Computed values

Crystal	Symmetry	Case	Method	Result
Bi3SbTe6	Pm	2D sheet, 1L nanosheet	HSE06@PBE	IP 5.5 eV
tetragonal Ni2BaAs2	-	(101) surface plane, d_slab = 11.6 Å	DFT (PBE)	density of states within about 0.2 eV of the Fermi energy 0.692 states/eV per atom
AlInPSb	R3m	-	DFT (PBE)	a-axis length 4.312 Å; lattice parameter c 20.99 Å
PbMg2	P-3m1	(10-10) surface plane, d_slab = 11.7 Å	DFT (r2SCAN)	average nearest-neighbor distance 3.043 Å; distance between the top and bottom atomic planes of the slab 9.422 Å; shortest interatomic contact 3.012 Å